First-principles data

formula & space group & method & remark & energy of mixing from Sc3Ga2N5 and Sc3Al2N5 in the I4/mmm structure [meV/atom] \\
\hline
scandium aluminum gallium nitride (Sc3AlGaN5) & Cmcm & DFT (LDA) & doubtful: it includes the strain energy of another functional's geometry & -0.697 \\